Q: What does rev-vdW-DF2 give for PdPt2Cu in P4/mmm, No. 123 (remark: doubtful)?
A: The density of states within about 0.4 eV of the Fermi energy is 0.950 states/eV per atom.

Q: What does r2SCAN+SOC give for NbMoPt6Zn4 in I4/mmm?
A: The density of states within about 0.4 eV of the Fermi energy is 0.400 states/eV per atom and the mixing enthalpy with respect to P4/mmm MoPt3Zn2 and P4/mmm NbPt3Zn2 is -10.82 meV per atom.